When PdAuZn (Cm, no. 8) (-2.25% biaxial strain parallel to (001), zero out-of-plane strain) is calculated with r2SCAN (remark: without LO-TO splitting), the maximum zone-center phonon frequency (no LO-TO splitting) is 211 cm-1.